crystal, symmetry, functional, remark, result
rhombohedral Al6AsP5, R3, r²SCAN, doubtful, n at 193 nm 1.709
cubic Mg4HfZr3Rh4Ga4, P-43m, r²SCAN, -, n at 193 nm 1.282; Im(ñ) at 193 nm 2.122
cubic RuPt7Al8, Pm-3m, LAK, -, n at 193 nm 2.287; Im(ñ) at 193 nm 1.637
monoclinic La2Pd5Pt3Al6, Pm, GGA-PBEsol, doubtful: two programs disagree under PBEsol, n at 193 nm 1.645